First-principles data

1. Cu_Si defect 3.0 Å beneath the Co/Si-terminated (100) surface of CoSi: rev-vdW-DF2 (remark: this method missed its lab check on pure metals) segregation energy (from the like site 4.4 Å deep, negative if this site is favored) 0.03 eV
2. gaseous Sn(SiH3)3⁻, singlet, anion of: tris(silyl)tin: ωB97X-D3(BJ) zero-point energy 1.984 eV